First-principles data

- lanthanum zirconate pyrochlore, O self-interstitial (O_i): hybrid DFT (HSE06) transition level (0/-2) above Ev 1.38 eV, transition level (0/-2) below Ec 4.22 eV
- CuAu-ordered AlGaN2, vacant N site (VN): r2SCAN with HSE06 band edges triple donor level (+3/+2) above Ev 0.43 eV, triple donor level (+3/+2) below Ec 3.74 eV, double donor level (+2/+1) above Ev 0.63 eV, double donor level (+2/+1) below Ec 3.54 eV, donor level (+1/0) above Ev 3.50 eV, donor level (+1/0) below Ec 0.67 eV
- zircon (ZrSiO4), H interstitial (H_i): r2SCAN with HSE06 band edges transition level (+1/-1) above Ev 4.63 eV, transition level (+1/-1) below Ec 1.82 eV
- c-silicon, S–S defect pair (SSi–SSi): DFT (r2SCAN) double donor level (+2/+1) above Ev 0.44 eV, donor level (+1/0) above Ev 0.68 eV
- strontium indium selenide (SrIn2Se4) (#70), In self-interstitial (In_i): hybrid DFT (HSE06) transition level (+3/+1) above Ev 0.45 eV, transition level (+3/+1) below Ec 2.10 eV
- bixbyite In2O3 (Ia-3), C on O's site next to Ti on In's site: hybrid DFT (HSE06) double donor level (+2/+1) above Ev 2.41 eV, double donor level (+2/+1) below Ec 0.20 eV
- h-boron nitride (#194), Be–B defect pair (BeB–BN): PBE0 acceptor level (0/-1) above Ev 3.31 eV, double acceptor level (-1/-2) above Ev 4.74 eV
- CaAl4S7 (Pmn21), Al vacancy, site 4b at 0.25 0.84 0.73: hybrid DFT (HSE06) triple donor level (+3/+2) above Ev 0.34 eV, triple donor level (+3/+2) below Ec 4.18 eV, double donor level (+2/+1) above Ev 0.60 eV, double donor level (+2/+1) below Ec 3.92 eV, transition level (+1/-1) above Ev 1.86 eV, transition level (+1/-1) below Ec 2.66 eV
- CuAu-ordered InGaP2 (P-4m2), Si on Ga's site: hybrid DFT (HSE06) donor level (+1/0) above Ev 1.75 eV, donor level (+1/0) below Ec 0.01 eV
- sodium gold antimonide (Na2AuSb) (#63), Sb-site C (CSb): r2SCAN+rVV10 with HSE06 band edges (remark: further charges may be stable) donor level (+1/0) above Ev 0.20 eV, donor level (+1/0) below Ec 0.46 eV
- wurtzite gallium nitride, antisite Ga on the N sublattice (GaN): r2SCAN with HSE06 band edges (remark: further charges may be stable) donor level (+1/0) above Ev 2.10 eV, donor level (+1/0) below Ec 1.10 eV, acceptor level (0/-1) above Ev 2.40 eV, acceptor level (0/-1) below Ec 0.79 eV
- Al2SiTe (#122), vacant Al site (VAl): hybrid DFT (HSE06) transition level (+1/-1) above Ev 0.54 eV, transition level (+1/-1) below Ec 1.04 eV, double acceptor level (-1/-2) above Ev 1.32 eV, double acceptor level (-1/-2) below Ec 0.27 eV
- strontium gallium phosphide (Sr3Ga2P4) (#15), antisite Ga on the P sublattice (GaP), 8f site at (0.12, 0.32, 0.02): DD-RSH-CAM double donor level (+2/+1) above Ev 0.25 eV, double donor level (+2/+1) below Ec 1.69 eV, donor level (+1/0) above Ev 0.43 eV, donor level (+1/0) below Ec 1.51 eV, acceptor level (0/-1) above Ev 0.80 eV, acceptor level (0/-1) below Ec 1.14 eV
- Ta6O13(TeO3)2 (P63/m), O vacancy, site 12i at 0.06 0.63 0.56: DD-RSH-CAM (remark: further charges may be stable) transition level (+2/0) above Ev 3.04 eV, transition level (+2/0) below Ec 2.24 eV
- C12H6Li2O4 (dilithium naphthalenedicarboxylate) (#14), vacant O site (VO), Wyck. 4e, frac. coords [0.1, 0.67, 0.57]: DD-RSH-CAM double donor level (+2/+1) above Ev 0.43 eV, double donor level (+2/+1) below Ec 4.06 eV, donor level (+1/0) above Ev 2.40 eV, donor level (+1/0) below Ec 2.10 eV
- Ba2TmNbO6 (Fm-3m), Ti on Nb's site: r2SCAN with HSE06 band edges (remark: 4f levels left out) acceptor level (0/-1) above Ev 0.93 eV, acceptor level (0/-1) below Ec 3.57 eV